| Compound | Space group | System | Theory | Remark | Result |
|---|---|---|---|---|---|
| gaseous Mo(C4H6)(CO)3⁺ | - | doublet, cation of: (butadiene)tricarbonylmolybdenum | ωB97X-D3(BJ) | - | length of the shortest bond between central Mo and ligand C 2.007 Å; maximum Mo–C distance (central atom to ligand) 2.310 Å; smallest carbon–molybdenum–carbon angle 83 deg; maximum bond angle θ(C-Mo-C) 90 deg; smallest C-Mo-C4H6 angle 112 degrees; largest C-Mo-C4H6 angle 134 degrees |
| FeB-type HfSi | Pnma, orthorhombic | (111) top surface, current in that plane and perpendicular to [01-1], single crystal with fully diffuse surfaces | r2SCAN + a Boltzmann size-effect model | not checked against measurements; its bulk resistivity comes from a calculation that missed its lab check | film resistivity ρ at t = 5 nm, T = 295 K 46.9 uOhm cm; film resistivity ρ at t = 10 nm, T = 295 K 33.3 uOhm cm; film resistivity ρ at t = 20 nm, T = 295 K 25.8 uOhm cm |
| HfF4(100) | - | ligand transfer F* + HCl → Cl* + HF, which hands Cl to a top Hf atom (originally bonded to 6 F), 1.52 nm² cell | rev-vdW-DF2//r2SCAN+rVV10 | r2SCAN+rVV10 missed its lab check on barriers | activation energy from the adsorbed state 0.54 eV; transition-state energy vs. reactants at infinite separation 0.01 eV; reverse barrier from the adsorbed products 0.12 eV; Ea,overall (largest rise from any state to a later one, incl. desorption) 0.78 eV |
| La on Hf's site in a stack of amorphous HfO2 between Pt(111) electrodes | - | 2.6 Å from the electrode's outer plane at interface 1, at a site bonded to 6 O, 9.9×10¹³ per cm² | LAK | one site in one model; includes another atom's leaving its site; includes a wider rearrangement of the stack; another form of the defect shifts it differently; run without spin; only its sign was checked against measurements | change in n-type Schottky barrier height, ΔSBH_n (positive with rising EWF) -0.05 eV |
| δ-Ni2Si(100) slab in which one Ni atom 4.4 Å below the Ni-terminated surface is replaced by Ge | - | axes b < a < c | rev-vdW-DF2 | - | Ge height above the topmost atoms of the clean surface -4.28 Å; off-centre displacement of the germanium atom 0.31 Å; r(Ge–nearest Ni) 2.40 Å; r(Ge–nearest Si) 2.57 Å; Bader charge of the germanium atom 0.13 e; maximum relaxation distance of any host atom 0.33 Å |
| bare Ru(0001) | - | reaction Ru(EtCp)2 → C14H17Ru* + H* (by C-H scission; Ru(EtCp)2 = bis(ethylcyclopentadienyl)ruthenium) at a full inhibitor layer of hexamethyldisilazane (bound by SiMe3(NHSiMe3) → Si2C6H18N* + ½ H2; 1.9 per nm²), 1.57 nm² cell | rev-vdW-DF2//r2SCAN+rVV10 | not checked against measurements | ETS − E(separated reactants) 0.53 eV; activation barrier from the adsorbed state 1.15 eV; ΔE‡ shift of the TS level by the inhibitor (inhibited − uninhibited, best site on each) 2.36 eV; final-state energy with products adsorbed, relative to reactants at infinite separation 0.15 eV |
| diamond-cubic Ge | Fd-3m | Gd on Ge's site, with chemical potentials relative to the elements of 0 eV for Gd and 0 eV for Ge | r2SCAN with HSE06 band edges | an unsure finite-size correction; not converged with the cell's size; the guest's 4f shell is frozen; not checked against measurements | formation energy in the +1 charge state with the Fermi level at the valence band maximum 1.46 eV; formation energy in the 0 charge state with the Fermi level at the valence band maximum 1.63 eV |
| cubic diamond (C) | - | substitutional cobalt, charge +1, no free-carrier scattering, 1e20 defects/cm³ | r2SCAN + T-matrix and Boltzmann transport | this method missed its lab check on dopants that give free carriers | average defect scattering rate of 4 THz phonons from mass contrast alone 0.83 ns⁻¹; average defect scattering rate of 6 THz phonons from mass contrast alone 6.3 ns⁻¹; average defect scattering rate of 8 THz phonons from mass contrast alone 42 ns⁻¹; average defect scattering rate of 12 THz phonons from mass contrast alone 350 ns⁻¹; average defect scattering rate of 16 THz phonons from mass contrast alone 86 ns⁻¹; average defect scattering rate of 24 THz phonons from mass contrast alone 74 ns⁻¹ |